Calculated properties

[DFT-PBEsol] In8Rh4Ni2SrBa [No. 10]: θ_D from the mean sound velocity = 223.5 K
[DFT-r2SCAN] MgRaPH [No. 156]: θ_D from the mean sound velocity = 271.4 K
[DFT-PBEsol] KGaSiS4 [I-4]: θ_D from the mean sound velocity = 265.8 K
[DFT-PBEsol] Sn2HgMgP4 [No. 82]: θ_D from the mean sound velocity = 272.8 K